Computed values

Calculations on tetragonal HfZrCN in P4/mmm, tetragonal with HSE (remark: doubtful: it includes the strain energy of another functional's geometry) yield an enthalpy of formation of -1.53 eV/atom.
With SCAN, we obtain for orthorhombic SrPdPt$_2$O$_6$ (strontium palladium platinum oxide) in Cmmm, orthorhombic (remark: doubtful: it includes the strain energy of another functional's geometry) an enthalpy of formation of -1.30 eV/atom.
Calculations on tetragonal Ti$_6$Nb$_2$Pd$_3$Pt intermetallic in I4mm, tetragonal with TPSS (remark: doubtful: it includes the strain energy of another functional's geometry) yield an enthalpy of formation of -0.43 eV/atom.
Calculations on Ag2CdGeSeTe3 in Cm with SG4 yield an enthalpy of formation of -0.11 eV/atom.